Simulation summary

antipolar orthorhombic (Pbca) HfO2 with Zr on 75% of the cation sites, with the dopants filling adjacent cation planes in turn, normal to the polar phase's c axis, Zr<sub>24</sub>Hf<sub>8</sub>O<sub>64</sub> supercell, zero stress
functional: HSE06 on r2SCAN+rVV10 geometries
theoretical E<sub>gap</sub> (counting any defect levels): 5.5 eV